formula  symmetry  method  remark  result  expt.
Fe4CoAl2  R-3m  r²SCAN  -  largest local moment 2.69 μ_B; magnetisation μ_0M 1.50 T; magnitude of the spin polarization at the Fermi level 31 %; E(lowest non-FM order) − E(FM) 37 meV per magnetic atom  -
monoclinic NiGaW₂O₈  Pc, #7  r²SCAN+U  -  largest local moment 1.68 μ_B; magnetisation μ_0M 0.00 T; E(lowest non-FM order) − E(FM) -22 meV per magnetic atom  -
orthorhombic Zn₂Ni₁₁O₁₃  Immm, #71  r²SCAN+U  -  largest local moment 1.67 μ_B; magnetisation μ_0M 0.00 T; E(lowest non-FM order) − E(FM) -95 meV per magnetic atom  -
monoclinic NaRuO₂  C2/m, #12  r²SCAN  the magnetic order is undecided  largest local moment 0.65 μ_B; magnetisation μ_0M 0.27 T; magnitude of the spin polarization at the Fermi level 100 %  -
hexagonal Tb₃Ni₁₃B₂  P6/mmm, #191  r²SCAN+rVV10  4f moments left out; the magnetic order is undecided  largest local moment 0.49 μ_B; magnetisation μ_0M 0.00 T; magnitude of the spin polarization at the Fermi level 0.00 %; E(lowest non-FM order) − E(FM) -2 meV per magnetic atom  -
LuFe4B  P6/mmm  r²SCAN  -  largest local moment 2.77 μ_B; magnetisation μ_0M 1.28 T; magnitude of the spin polarization at the Fermi level 6 %; E(lowest non-FM order) − E(FM) 26 meV per magnetic atom  saturation moment per atom 0.87 μB (CeCo4B type, 4.2 K)
orthorhombic HfTi₂Sn  Cmcm, #63  r²SCAN  -  largest local moment 0.73 μ_B; magnetisation μ_0M 0.00 T; magnitude of the spin polarization at the Fermi level 0.00 %; E(lowest non-FM order) − E(FM) -23 meV per magnetic atom  -
trigonal Sr₄Ni₃O₉  P321, #150  r²SCAN+U  the magnetic order is undecided  largest local moment 1.69 μ_B; magnetisation μ_0M 0.04 T; E(lowest non-FM order) − E(FM) 0.0 meV per magnetic atom  -